When orthorhombic ordered Pd3Te0.25Se0.25S0.5 (space group Imm2, orthorhombic) is calculated with GGA-PBEsol (remark: doubtful: the cell and its end members may not have kept one structure), the mixing energy relative to Pd6SeS and Pd6TeS in the Amm2 structure is -1.314 meV atom⁻¹.